- free-standing (0001) film of 4 cation layers cut from layered hexagonal (P63/mmc) ZnO, indices defined for lattice constants 3.4, 3.4, 4.4 Å, nothing adsorbed: one-shot HSE06 on r2SCAN+rVV10 orbitals and geometries (remark: not checked against measurements; the k-mesh can miss a band edge) EA (bulk band edge, mean of both faces) 3.97 eV
- amorphous ternary oxide containing indium and gallium in a mole ratio of 1 to 2, O atom (bonded to 3 Ga; 2.39 Å from the defect) at an O vacancy holding one H (charge -1; as H on metal; the missing O was bonded to 2 In and 2 Ga; nearest metals Ga at 1.9 Å, Ga at 2.4 Å, In at 2.5 Å, In at 2.6 Å and In at 2.7 Å): HSE06 on r2SCAN geometries (remark: such values missed their lab check; a learned potential made the glass; metals trap two of the electrons, and in HSE06 such forms are almost never as stable as charge +1) ¹⁷O NMR quadrupolar coupling parameter C_Q 3.21 MHz